Calculated properties

We ran CAM-B3LYP on ZnHgTi2O6 (R3) and found that its mean atomic volume is 11 Å3/atom.
When RbNaNb2O6 (Pm) (on the lattice of KNaNb2O6) is calculated with r²SCAN, the total (electronic + ionic) dielectric constant is 313.
We ran PET-OMAD-S (machine-learned potential) on Zn3STe2 (Cc, No. 9) and found that its shear modulus (VRH average) is 26.84 GPa, its VRH-averaged elastic modulus E is 69.39 GPa, its maximum zone-centre phonon frequency ω_max of the modelled cell is 295.6 cm^-1, its ν (Hill average) is 0.293, its isotropic aggregate VP is 4.113 km s⁻¹ and its transverse acoustic velocity vT in polycrystalline form is 2.227 km s⁻¹.
We ran GAM on Mg3HgS4 (P-43m) and found that its elastic stiffness coefficient c44 is 31.27 GPa, its ν (Hill average) is 0.319, its isotropic aggregate VP is 4.812 km s⁻¹, its transverse acoustic velocity vT in polycrystalline form is 2.483 km s⁻¹ and its Debye characteristic temperature from elastic data is 286.7 K.